First-principles data

Crystal & Symmetry & Functional & Result \\
\hline
Mg-Pd-In compound Mg3Pd2In2 & R-3m & r2SCAN & orbital-resolved DOS at EF for Pd 4d (eV⁻¹ per Pd atom) 0.12; orbital-resolved DOS at EF for In 5s (eV⁻¹ per In atom) 0.071; orbital-resolved DOS at EF for In 5p (eV⁻¹ per In atom) 0.51 \\
Ba2ZnFeO6 & Fm-3m & r²SCAN+U & orbital-resolved DOS at EF for Ba 5d (eV⁻¹ per Ba atom) 0.037; orbital-resolved DOS at EF for Zn 3d (eV⁻¹ per Zn atom) 0.082; orbital-resolved DOS at EF for Fe 3d (eV⁻¹ per Fe atom) 0.055; orbital-resolved DOS at EF for O 2p (eV⁻¹ per O atom) 0.89 \\